Calculated properties

## Ag3Cl2 [F-43m]
HSE06 results
formation energy: -0.34 eV/atom

## Na5AlO4 [C2/c]
PBE results
density: 2.48 g/cm³
energy above competing phases: 21 meV/atom
cohesive energy: 3.90 eV/atom

## YScPd [Pnma]
r²SCAN results
volume: 22.9 Å³/atom

## Zr3Pb [Pm-3n]
PBE results
volume: 23.1 Å³/atom